DFT results

compound & symmetry & system & functional & remark & result & measured \\
\hline
Rb$_{2}$LiLuCl$_{6}$ & Fm$\bar{3}$m & - & HSE06 & - & calculated widest gap near the Fermi level 6.765 eV; calculated gap between filled and empty levels 6.765 eV & - \\
Cd5B3O9F & Cm & - & WC & - & calculated widest gap near the Fermi level 1.614 eV; calculated gap between filled and empty levels 1.614 eV & - \\
ordered W0.5Mo0.5AsBr & P3m1 & sulfur atom occupying a bromine lattice site (next to 3 Mo), 1 of 8 replaced & r2SCAN+rVV10 & - & calculated widest gap near the Fermi level 0.484 eV; calculated gap between filled and empty levels 0.000 eV & - \\
KInP & C2/m & neutral In vacancy, 36-atom cell & HSE06 & doubtful: the moment doesn't fit the electron count, so bands are partly filled on this k-mesh & calculated widest gap near the Fermi level 0.638 eV; calculated gap between filled and empty levels 0.000 eV; net spin moment of the cell 0.501 μB; largest spin moment on one atom 0.143 μB & - \\
CuZrI$_{6}$ & C2 & neutral I vacancy defect (next to 1 Zr), 32-atom simulation cell & r2SCAN+rVV10 & - & calculated widest gap near the Fermi level 1.371 eV; calculated gap between filled and empty levels 0.086 eV & - \\
rhombohedral barium metatitanate & - & Co-for-Ti substitution, 1 out of 9 & r2SCAN+rVV10 & - & calculated widest gap near the Fermi level 1.192 eV; calculated gap between filled and empty levels 0.849 eV & BaTiO3 (P4mm): band gap 3.3 eV (n-type) \\
SbAuF$_{6}$ & P$\bar{1}$ & Cl-for-F substitution (site 2 of 3), 1 out of 24 & HSE03 & doubtful: the cell isn't fully relaxed & calculated widest gap near the Fermi level 3.105 eV; calculated gap between filled and empty levels 3.105 eV & - \\
Ba$_{2}$SrTi$_{3}$O$_{9}$ & Cm & Ca-for-Ba substitution, 1 out of 4 & DD-RSH-CAM & - & calculated widest gap near the Fermi level 4.371 eV; calculated gap between filled and empty levels 4.371 eV & - \\
InAl2N3 & R3 & neutral N vacancy (site 4 of 4), 24-atom cell & HSE06 & doubtful: the moment doesn't fit the electron count, so bands are partly filled on this k-mesh & calculated widest gap near the Fermi level 2.557 eV; calculated gap between filled and empty levels 0.000 eV; net spin moment of the cell 0.750 μB; largest spin moment on one atom 0.066 μB & - \\
NbS$_{2}$F$_{2}$ & P$\bar{1}$ & neutral Nb vacancy defect, 30-atom simulation cell & HSE06+D3(BJ) & doubtful & calculated widest gap near the Fermi level 1.161 eV & - \\
B3 zinc monoxide & - & Pb-for-Zn substitution, dopant: Pb, 3.7% & r2SCAN & - & calculated widest gap near the Fermi level 0.923 eV; calculated gap between filled and empty levels 0.923 eV & undoped ZnO (zinc blende, F-43m): band gap 3.27 eV \\
Na2TiGeO5 & P4/nmm & neutral O vacancy (1-fold site), 36-atom cell & B1WC & - & calculated widest gap near the Fermi level 2.908 eV; calculated gap between filled and empty levels 2.025 eV & - \\
MnAs$_{2}$F$_{12}$ & - & two-dimensional crystal & HSE06 & - & calculated widest gap near the Fermi level 4.817 eV; calculated gap between filled and empty levels 4.817 eV; largest spin moment on one atom 4.467 μB & - \\
Sr$_{2}$HfPbO$_{6}$ & P2$_{1}$/c & N-for-O substitution (site 2 of 3), 1 out of 24 & r2SCAN & - & calculated widest gap near the Fermi level 1.271 eV; calculated gap between filled and empty levels 1.271 eV & - \\
half-Heusler TiRhSb & - & Ta-for-Ti substitution, 1 out of 8 & HSE06 & - & calculated widest gap near the Fermi level 1.411 eV; calculated gap between filled and empty levels 0.000 eV & - \\
SrY$_{2}$F$_{8}$ & C2 & Cl-for-F substitution (site 3 of 4), 1 out of 24 & HSE06 & - & calculated widest gap near the Fermi level 8.137 eV; calculated gap between filled and empty levels 8.137 eV & - \\
MgY$_{2}$HfO$_{6}$ & P2$_{1}$/c & neutral O vacancy defect (site 3 of 3), 40-atom simulation cell & HSE06 & - & calculated widest gap near the Fermi level 3.655 eV; calculated gap between filled and empty levels 2.548 eV & - \\
InGaSb2 & I-42d & Zn substituting for In, 1 in 8 & TASK & - & calculated widest gap near the Fermi level 0.574 eV; calculated gap between filled and empty levels 0.000 eV & undoped Ga0.5In0.5Sb (alloy, F-43m): band gap 0.34 eV \\
Cs2CaSe2 & C2/c & As substituting for Se, 1 in 12 & r2SCAN & doubtful & calculated widest gap near the Fermi level 1.505 eV & - \\
Rb4MoS4 & P-43m & - & r2SCAN & - & calculated widest gap near the Fermi level 1.591 eV; calculated gap between filled and empty levels 0.848 eV & - \\
MgScCrS$_{4}$ & Imma & - & HSE06 & - & calculated widest gap near the Fermi level 2.277 eV; calculated gap between filled and empty levels 2.277 eV; largest spin moment on one atom 2.991 μB & - \\
Li$_{2}$TlMnBr$_{6}$ & P$\bar{1}$ & neutral native Li interstitial, 30-atom simulation cell & r2SCAN & - & calculated widest gap near the Fermi level 1.798 eV; calculated gap between filled and empty levels 0.000 eV & - \\
CsLaPbF$_{6}$ & P3 & neutral H interstitial, 27-atom simulation cell & GAM & - & calculated widest gap near the Fermi level 3.821 eV; calculated gap between filled and empty levels 0.286 eV & - \\
antiperovskite Ca$_{3}$SnO & - & Bi-for-Sn substitution, dopant: Bi, 25% & HSE06 & - & calculated widest gap near the Fermi level 0.489 eV; calculated gap between filled and empty levels 0.000 eV & - \\